Ta₂RuC (space group P6₃/mmc, no. 194), pressure: 15 GPa / r2SCAN+SOC / volume: 13.1 Å³/atom
IrCo₄Ni₂ (space group R3m, no. 160), -1% (0001) biaxial strain / GGA-PBEsol / volume: 11.0 Å³/atom